First-principles data

* NiPdSe3 (space group P21/m): r2SCAN meta-GGA average partial charge on nickel by Bader partitioning 0.40 e, average partial charge on palladium by Bader partitioning 0.23 e, average partial charge on selenium by Bader partitioning -0.21 e
* rhombohedral AuIn2S (space group R-3m, rhombohedral): r2SCAN meta-GGA average partial charge on gold by Bader partitioning -0.79 e, average partial charge on indium by Bader partitioning 0.93 e, average partial charge on sulfur by Bader partitioning -1.07 e
* CaUP2 (space group R-3m): r2SCAN meta-GGA average partial charge on calcium by Bader partitioning 1.45 e, average partial charge on uranium by Bader partitioning 1.82 e, average partial charge on phosphorus by Bader partitioning -1.64 e
* tetragonal Ba2Zn4InSn3 (space group P-4m2, tetragonal): r2SCAN meta-GGA average partial charge on barium by Bader partitioning 1.24 e, average partial charge on zinc by Bader partitioning -0.13 e, average partial charge on indium by Bader partitioning -0.19 e, average partial charge on tin by Bader partitioning -0.59 e
* tetragonal Ca2MgPt3Ge4 (space group P-4m2, tetragonal): r2SCAN meta-GGA average partial charge on calcium by Bader partitioning 1.44 e, average partial charge on magnesium by Bader partitioning 1.57 e, average partial charge on platinum by Bader partitioning -1.33 e, average partial charge on germanium by Bader partitioning -0.12 e
* hexagonal Ta3InC2 (space group P63/mmc, hexagonal): r2SCAN meta-GGA average partial charge on tantalum by Bader partitioning 1.46 e, average partial charge on indium by Bader partitioning -0.41 e, average partial charge on carbon by Bader partitioning -1.99 e
* monoclinic Tl2(SeO3)3 (space group P21/c, monoclinic): r2SCAN+rVV10 average partial charge on thallium by Bader partitioning 1.74 e, average partial charge on selenium by Bader partitioning 2.09 e, average partial charge on oxygen by Bader partitioning -1.08 e
* orthorhombic CeNi2Al5 (space group Immm, orthorhombic): r2SCAN meta-GGA average partial charge on cerium by Bader partitioning 1.43 e, average partial charge on nickel by Bader partitioning -3.65 e, average partial charge on aluminum by Bader partitioning 1.17 e